KSiAsTe [#29] was studied in r2SCAN, where its shear modulus equals 14 GPa and its Young's modulus equals 35 GPa.

Within r2SCAN, Li3BaCaPN4 [#2] is found to have a theoretical band gap of 2.9 eV.

Within r2SCAN+rVV10, Na4RuPt6Bi6 [#229] is found to have an energy of formation of -0.3 eV/atom.

Within r2SCAN, Hf3Rh4Si4 [#71] is found to have a volume of 15 Å³/atom.